Computed values

Zr4AuGaN2 (P-6m2) | DFT (r2SCAN) | quadrupole coupling size (N): 0.220 MHz | highest NQR line (N): 0.165 MHz
monoclinic ordered Cs0.5Rb0.5AtO3 (Pm) | DFT (r2SCAN) | quadrupole coupling size (Rb): 2.69 MHz | highest NQR line (Rb): 1.55 MHz